Calculated properties

Calculations on the (110) facet of B2 PdCa (12.3 Å thick film) with PBEsol yield a WF of 3.14 eV.
Calculations on the (100) facet of Zn2SrGeSi in #107 (6.5 Å thick film) with N12 yield a WF of 3.54 eV.
With r2SCAN+rVV10, we obtain for the (010) facet of RuW2HfO8 in #35 (10.3 Å thick film) a WF of 4.17 eV.
Calculations on a (100)-oriented film of Ni4Pt2Co (film thickness ~8 Å, plane indexed on the ordered lattice) with HSE06 (remark: doubtful) yield a WF of 4.39 eV.
Calculations on the (10-10) facet of Co3RuLa2 in #194 (8.9 Å thick film) with HSE06 (remark: doubtful) yield a WF of 2.29 eV.
With vdW-DF3-opt1, we obtain for the (010) facet of In2CuAg2Au3 in #8 (7.5 Å thick film) a WF of 4.54 eV.
Calculations on the (110) surface of Ca3Pd2As4 in C2/m (8.1 Å film) with LDA yield a WF of 3.90 eV.
Calculations on the (100) facet of Ga2Ca2Sr in #127 (12.3 Å thick film) with HSE06 yield a WF of 2.49 eV.
Calculations on the (110) surface of GaGe2Sb in I-42d (6.3 Å film) with r2SCAN+SOC (remark: doubtful) yield a WF of 4.73 eV.
With LDA, we obtain for the (100) facet of AlAg2 in #15 (14.2 Å thick film) a WF of 4.59 eV.
With LDA, we obtain for a tin atom occupying a titanium lattice site in a sheet of Ti3ZrSe8 (1/9 substitution) a WF of 5.65 eV.
With PBEsol, we obtain for the (100) facet of Co2HoSi2 in #139 (3.8 Å thick film) a WF of 4.20 eV.
Calculations on the (0001) surface of Pt7Au2 in P-31m (13.7 Å film) with r2SCAN yield a WF of 5.82 eV.
Calculations on a two-dimensional crystal of Ni2TeSe3 in #166 (2-layer slab) with r2SCAN+D3(BJ) yield a WF of 4.93 eV.
Calculations on the (110) facet of Pt4Mo5 in #139 (17.7 Å thick film) with PBEsol yield a WF of 4.64 eV.
With HSE06, we obtain for the (110) facet of Zn4Au5Hf in #123 (6.6 Å thick film) a WF of 4.49 eV.
With HSE06, we obtain for a (110) film of Ti2CO (about 8 Å thick) a WF of 3.11 eV.
Calculations on the (001) facet of Ga2Ni2Sr in #70 (9.4 Å thick film) with PBEsol yield a WF of 3.69 eV.
With r2SCAN, we obtain for the (100) facet of CoLaSr in #63 (7.8 Å thick film) (remark: doubtful) a WF of 2.63 eV.
Calculations on the (110) facet of Co2RuGeSi2 in #99 (8.1 Å thick film) with PBEsol yield a WF of 4.75 eV.
Calculations on the (10-10) facet of Zn2Au4LaMg in #166 (6.4 Å thick film) with HSE06 yield a WF of 3.72 eV.
Calculations on the (100) surface of LaRu2Ge2 in I4/mmm (4.3 Å film) with r2SCAN yield a WF of 4.17 eV.
Calculations on the (010) facet of CrNbTe5 in #11 (9.3 Å thick film) with PBEsol yield a WF of 4.87 eV.
With HSE06, we obtain for the (010) surface of Ge6SiC in Cm (5.6 Å film) a WF of 5.02 eV.
Calculations on the (100) facet of PtTi2 in #139 (11.0 Å thick film) with r2SCAN yield a WF of 3.75 eV.
Calculations on the (11-20) facet of AlHf2N in #166 (9.5 Å thick film) with HSE06 yield a WF of 3.28 eV.
Calculations on a (0001) film of Au3Cu (about 12 Å thick ({0001} on the underlying hexagonal axes), with Zn for the outermost Au) with r2SCAN yield a WF of 4.64 eV.
Calculations on the (110) surface of Sc2Pd2Ge in C2/c (9.5 Å film) with AM05 yield a WF of 2.51 eV.
Calculations on a (100)-oriented film of Pd2SrSi2 (t ≈ 8 Å, outermost Pd atoms replaced with Pt) with PBEsol yield a WF of 3.90 eV.
Calculations on the (100) surface of La2NiGaSi2 in Imm2 (4.1 Å film) with PBEsol yield a WF of 2.82 eV.
Calculations on the (001) facet of SrN (strontium mononitride) in #12 (13.3 Å thick film) with PBEsol yield a WF of 1.74 eV.
With HSEsol, we obtain for the (110) facet of La2Mg in #123 (10.6 Å thick film) a WF of 3.06 eV.